Simulation summary

| Compound | Space group | Case | Theory | Remark | Result |
|---|---|---|---|---|---|
| monoclinic zirconium dioxide | P21/c, no. 14 | Ir_Zr, total magnetization (μB): 1 for q = -4, 0 for q = -5 | HSE06 + one-dimensional multiphonon theory | it has rearranged away from the named sites; one charge is never the lowest (negative U); other routes probably dominate; the repulsion is overstated; such values missed their lab check badly, and real capture can be far faster | direct NMP electron capture cross section, 300 K, charge state -4 6.4e-23 cm²; direct NMP electron capture cross section, 450 K, charge state -4 4.4e-22 cm²; direct multiphonon rate coefficient for electron capture at T = 300 K into the defect with initial charge q = -4 4.3e-16 cm³/s; Ea of the electron capture cross section around 300 K, defect initially in charge state -4 0.13 eV |
| amorphous Ga-Zn oxide (Ga:Zn = 2:1) | - | O atom (bonded to 2 Ga and 1 Zn; 3.06 Å from the defect) at an O vacancy (charge +2; the missing O was bonded to 2 Ga and 1 Zn; nearest metals Zn at 2.2 Å, Ga at 2.7 Å, Ga at 3.3 Å, Ga at 3.5 Å and Zn at 3.5 Å) | LAK on r2SCAN geometries | such values missed their lab check; a learned potential made the glass | C_Q(¹⁷O) 4.55 MHz |
| cyclic CH2CH2CH2CH2CH2CH2CH2CH2 adsorbed on the Ir(100) surface | - | - | optB88-vdW//rev-vdW-DF2 | the same calculation in rev-vdW-DF2 missed its lab check | adsorption energy ΔE_ads (exothermic negative) -0.97 eV; energy of formation from CH4(g) and H2(g) 4.49 eV |
| gaseous Ti(NMe2)2(OH)2 | - | name: bis(dimethylamido)dihydroxotitanium | binary-encounter-Bethe (BEB) theory on G0W0 levels//ωB97X-D3(BJ) | not checked against measurements | total ionisation cross section σ_ion for 70 eV electrons 25.6 Å²; total ionisation cross section σ_ion for 100 eV electrons 25.3 Å²; total ionisation cross section σ_ion for 200 eV electrons 20.4 Å²; total ionisation cross section σ_ion for 500 eV electrons 12.2 Å²; total ionisation cross section σ_ion for 1000 eV electrons 7.44 Å² |
| amorphous In2O3 | - | In atom (neighbours O at 2.11, 2.12, 2.12 and 2.13 Å; H at 2.05 Å; nearest metal In at 3.27 Å; 2.05 Å from the defect) at interstitial H (charge -1; as H on metal; nearest metals In at 2.0 Å, In at 2.1 Å, In at 2.4 Å, In at 2.8 Å and In at 3.3 Å) | r2SCAN meta-GGA | not checked against measurements; a learned potential made the glass; usually not the lowest form at this charge; without the cell's charged background, about 0.2 eV higher per unit of positive charge; with the core hole its sign may differ | initial-state contribution to the In 1s binding energy shift from the average over In atoms in the defect-free film 0.43 eV; In 1s binding energy shift in the initial-state approximation, relative to the same atom without the defect -0.17 eV |
| MgO (magnesium oxide) | - | Co_Mg, charge +2, spin 1/2, about D3d symmetry, nucleus: Mg with 6 O at 2.07 to 2.13 Å, 2.99 Å from the atom with the most spin, mean of 12 alike | PBEsol on HSE06 geometries | a mean over unlike nuclei or directions; another electronic state than HSE06's; the sign means little, as η is near 1 | e²qQ/h for ²⁵Mg 1.76 MHz |
| amorphous In-Ga-Zn oxide (In:Ga:Zn = 1:4:1) | - | In atom (bonded to 5 O; to 4 O without the defect; 1.85 Å from the defect) at an O vacancy (charge +2; the missing O was bonded to 1 In and 2 Ga; nearest metals In at 1.8 Å, Ga at 2.2 Å, Ga at 2.5 Å, In at 3.2 Å and Ga at 3.5 Å) | LAK on r2SCAN geometries | such values missed their lab check, which had only other elements; a learned potential made the glass; includes a lasting rearrangement of the glass; the sign means little, as η is near 1 | ¹¹⁵In NQCC (C_Q) 100 MHz |
| BAs | F-43m | C on As's site at the B core of the 30° Shockley partial, Burgers vector 1/6⟨112⟩, line along ⟨110⟩, glide plane (111), core structure: glide set, with its core atoms paired along the line, one defect per 13.5 Å of line | r2SCAN meta-GGA | - | dNN(C) at the dislocation core, q = -1 1.67 angstrom; Loewdin partial charge of the carbon atom at the dislocation core, for overall defect charge -1 -0.32 e; lowest-energy site to core center distance (q = -1) 5.3 angstrom; ΔV/V (Voronoi) of its most favorable site in the clean core (q = -1) -3.6 % |
| amorphous oxide with a metal composition of In:Ga:Zn = 3:2:1 | - | In atom (bonded to 5 O at 2.09 to 2.21 Å), quenched sample no. 4, free of defects | r2SCAN meta-GGA | such values missed their lab check, which had only other elements; a learned potential made the glass | ¹¹⁵In NQCC (C_Q) 239 MHz; quadrupolar asymmetry parameter ηQ 0.84 |
| SiH3 on amidinate-precovered (1.3 iPr-amd nm⁻²) Si-terminated CoSi2(111) | - | 1.49 nm² cell, iPr-amd: N,N'-diisopropylacetamidinate | rev-vdW-DF2 | - | nearest-neighbour Si_ads–Co_surf distance 2.24 angstrom; minimum Si-Si bond length between adsorbate and surface 2.48 angstrom; nearest-neighbour H_ads–Si_surf distance 1.78 angstrom; longest Si–H bond in the adsorbed species 1.64 angstrom |
| Al_5 on bare Ge(100)-p(2×2) featuring buckled surface dimers, no passivation | - | lowest-energy geometry found, no chemical reaction with the support | r2SCAN+rVV10 | this method missed its lab check; the intact adatom is only metastable; a much lower form may have been missed; rests on an intact structure that is metastable against reacting with the surface; the flat form isn't level | energy per atom to break the cluster up completely into isolated adatoms on the surface 0.55 eV |
| hydroxylated (010) face of beta-Ga2O3 bearing 5.8 terminal and 5.8 bridging OH groups per square nanometer | - | surface Ga atom (bonded to 4 O, and to 2 O of the adsorbate; 1.9 Å below the adsorbate-free surface's top heavy atom) beside the adsorbed product of the step OH* + CF3COOH → O2CCF3* + H2O, coverage = 0.73/nm2 | HSE06 ΔSCF on r2SCAN+rVV10 geometries | its lab check passed, but had no case like this; its calibration, in a metal, may not carry over; the product may have lower forms | Ga 2p3/2 binding energy (referenced to the vacuum level of the adsorbate-free surface, calibrated to one measured line) 1122.93 eV |